Calculated properties

compound, symmetry, system, theory, remark, result
Si3C, "R3m, no. 160", -, RPBE, doubtful: it includes the strain energy of another functional's geometry, formation energy 0.30 eV/atom
Ni3IrGe2Si2, "I4mm, no. 107", "(100)-oriented surface, 4.6 Å slab", CHGNet 0.3.0 (machine-learned potential), -, surface energy 0.53 J/m2
MnAs (manganese arsenide), "Pnma, no. 62", "(001)-oriented surface, 6.0 Å slab", DFT (PBEsol), -, density of states within about 0.2 eV of the Fermi level 0.769 states/eV per atom; spin polarisation near the Fermi level -32.15 %; largest spin moment on one atom 2.757 μB
TaNbC, P3m1, "W substituting for Nb, 1 in 9", DFT (PBEsol), -, density of states within about 0.4 eV of the Fermi level 0.355 states/eV per atom
CoGa, -, "(110)-oriented film, ~12 Å thick", DFT (PBEsol), -, work function 4.92 eV
ZrGeTe, "P4/nmm, no. 129", "(100)-oriented surface, 3.8 Å slab", MACE-MPA-0 (machine-learned potential), -, surface energy 0.68 J/m2
ordered GaTe0.5Se0.5, "R3m, no. 160", "selenium-site phosphorus, at a (0001) biaxial strain of -1.2% (ordered structure's axes), site fraction 1/7", DFT-LDA, -, theoretical gap between filled and empty levels 0.000 eV
Fe2CoPt, "Cmcm, no. 63", "(001)-oriented surface, 6.1 Å slab", SevenNet-l3i5 (machine-learned potential), -, surface energy 2.18 J/m2
Ag (silver), -, "(111)-oriented surface, 4.8 Å slab", DFT (PBEsol), -, density of states within about 0.2 eV of the Fermi level 0.305 states/eV per atom
Bi2Te3-type indium(III) telluride, "R-3m, no. 166", "isolated sheet, 3 monolayers", PBE+D3(BJ), -, cleavage energy 0.53 J/m2
AlB2-type niobium diboride, -, "(11-20)-oriented surface, 6.2 Å slab", DFT-LDA, doubtful, density of states within about 0.2 eV of the Fermi level 0.218 states/eV per atom
tetragonal silver indium selenide, -, "(110)-oriented surface, 8.6 Å slab", DFT (PBE), -, electron affinity 4.50 eV
ordered HfSe0.5S1.5, "Cm, no. 8", -, DFT-LDA, -, volume 21.3 Å³/atom
La2TiMoN4, P-6m2, "neutral Mo vacancy, 32-atom cell, from the pure elements", DFT (PBEsol), -, formation energy 5.41 eV
Hf3ZrCN, Amm2, "(010) surface, 3.8 Å film", DFT (PBEsol), -, mean distance to the nearest neighbour 2.198 Å; distance between the film's outermost nuclei 2.884 Å; shortest distance between two atoms 2.186 Å
V2B3, "Cmcm, no. 63", "(001)-oriented surface, 7.5 Å slab", r2SCAN meta-GGA, -, density of states within about 0.2 eV of the Fermi level 0.367 states/eV per atom
GaGeTe (gallium germanium telluride), -, "neutral vacancy on the germanium sublattice in a sheet, supercell size: 24 atoms", DFT (PBEsol), -, height between the outermost atoms 8.149 Å; mean outward shift of the defect site's first shell of neighbours -0.466 Å; largest shift of a host atom 1.144 Å
RuNi, R-3m, -, PW91, doubtful: it includes the strain energy of another functional's geometry, formation energy 0.17 eV/atom
In3Ga2P4As, "R3m, no. 160", "(11-20)-oriented surface, 4.1 Å slab", DFT-LDA, -, electron affinity 3.71 eV
MgCd3SSe3, "R3m, no. 160", "(11-20)-oriented surface, 10.6 Å slab", DFT (PBEsol), -, surface energy 0.39 J/m2
Li2ScBiS4, C2/m, "(010) surface, 9.4 Å film", MACE-MPA-0 (machine-learned potential), -, surface energy 0.58 J/m2
B11SiAs2, "C2/m, no. 12", closely spaced dopants, RPBE, doubtful: it includes the strain energy of another functional's geometry, interaction energy of the pair (negative for attraction) 0.651 eV
InCo, Pm-3m, "(110) surface, 8.7 Å film", vdW-DF-cx, -, work function 4.46 eV
YB2C2, "P4/mbm, no. 127", "boron-site chlorine, 1 in every 16 substituted", r2SCAN meta-GGA, -, density of states within about 0.4 eV of the Fermi level 0.144 states/eV per atom